TaWS2Se2 [P-6m2], neutral S-on-Se antisite, 24-atom cell, from the pure elements
functional: PET-OMAD-S (machine-learned potential)
remark: doubtful: it includes the strain energy of another functional's geometry
formation energy E$_f$: -0.55 eV

C40 vanadium disilicide(0001) surface, 8.4 Å film
functional: PBEsol
net spin moment: 0.22 μ_B/atom

Sn$_2$Ge$_3$SeTe$_4$ [Cm]
functional: r2SCAN
remark: doubtful: it includes the strain energy of another functional's geometry
enthalpy of formation: -0.13 eV per atom

MgNiO$_2$(11-20) surface [R-3m], 6.0 Å film
functional: LDA
remark: doubtful: it includes the strain energy of another functional's geometry
E$_{surf}$: 2.30 J m⁻²

GaAl$_4$As$_5$(100) surface [Imm2], 4.0 Å film
functional: PBE
ionization potential: 5.63 eV

NiFe(110) surface [P4/nmm], 5.3 Å film
functional: PBE
net spin moment: 1.77 μ_B/atom

Mo$_4$S$_3$Te$_5$ [Pm], sheet, 2 layers
functional: LDA
electronic DOS in a window of about ±0.2 eV centered on the Fermi energy: 0.352 states/eV per atom

In$_2$GaN$_3$ [P3m1], neutral In$_{\mathrm{Ga}}$ center (site 2 of 2), 36-atom cell, from the pure elements
functional: PBE+D3(BJ)
remark: doubtful: it includes the strain energy of another functional's geometry
formation energy E$_f$: 0.89 eV

FeAg$_3$ [Pm-3m]
functional: PBEsol
remark: not the ground state
electronic DOS in a window of about ±0.4 eV centered on the Fermi energy: 1.246 states/eV per atom
spin polarization near the Fermi level: -78.04 %
highest Γ-point phonon frequency of the simulation cell: 190.2 cm-1
largest atomic spin magnetic moment: 2.978 Bohr magnetons
Drude plasma energy ħω_p averaged over directions: 6.295 eV
directionally averaged resistivity–mean free path product: 8.560 10⁻¹⁶ Ω m²

Ge$_3$Si$_5$ [R3m]
functional: r2SCAN
calculated largest energy gap near the Fermi level: 0.779 eV
calculated ε(lowest unoccupied) − ε(highest occupied): 0.779 eV

fluorite-type cobalt disilicide(111) surface, 18.6 Å film
functional: r2SCAN
electronic DOS in a window of about ±0.2 eV centered on the Fermi energy: 0.460 states/eV per atom

Al2Si2O7 [C2/c], (001) surface, 8.8 Å film
functional: optB88-vdW
remark: doubtful: it includes the strain energy of another functional's geometry
E$_{surf}$: 1.64 J m⁻²

SnGeS$_2$ [Pmc2$_1$], sheet, 1 layer
functional: HSE06@PBE
remark: doubtful
ionization potential: 5.05 eV

Sn$_4$S$_5$Se$_3$ [Pm], neutral Se$_{\mathrm{Sn}}$ center (site 3 of 4), 24-atom cell, from the pure elements
functional: PBE+D3
remark: doubtful: it includes the strain energy of another functional's geometry
formation energy E$_f$: 1.79 eV

Sn$_2$Ge$_6$S$_3$Se$_5$ [Pm], sheet, 1 layer
functional: LDA
electron affinity: 3.77 eV

Ru$_2$Al$_3$(001) surface [I4/mmm], 21.4 Å film
functional: PBEsol
vacuum work function: 3.31 eV

AlBP2 [P-4m2]
functional: r2SCAN+D3(BJ)
remark: doubtful: the cell and its end members may not have kept one structure
excess enthalpy over a mechanical mixture of F-43m BP and F-43m AlP: 280.0 meV/atom

Sn3Hf3S6TeSe5 [P31m]
functional: PBE+D3(BJ)
remark: doubtful: the gap is so narrow that the bands may be inverted
electron effective mass: 0.53 m_0

AlGaN2 [P-4m2], (100) surface, 4.7 Å film
functional: PBEsol
ionization potential: 5.39 eV

HfTiO4 [I-4m2], (100) surface, 9.7 Å film
functional: PBEsol
E$_{surf}$: 0.87 J m⁻²

rock-salt thallous iodide(110) surface, 15.1 Å film
functional: LDA
calculated E$_g$ (direct): 2.257 eV
experiment: bulk TlI (Cmcm): band gap 2.79 eV

nickel monoaluminide, (110) film, about 14 Å thick, with Fe for the outermost Al
functional: PBEsol
electronic DOS in a window of about ±0.2 eV centered on the Fermi energy: 0.685 states/eV per atom
spin polarization near the Fermi level: -37.94 %
largest atomic spin magnetic moment: 3.043 Bohr magnetons

chromium trifluoride [R-3c], Co$_{\mathrm{Cr}}$ center, 1 in 8
functional: PBEsol
remark: doubtful
calculated largest energy gap near the Fermi level: 0.329 eV
calculated ε(lowest unoccupied) − ε(highest occupied): 0.329 eV

Cd$_3$HgZn$_2$Se$_6$ [P3m1], neutral V$_{\mathrm{Se}}$ center (site 3 of 6), 36-atom cell
functional: HSE06@PBE
remark: doubtful
calculated largest energy gap near the Fermi level: 0.807 eV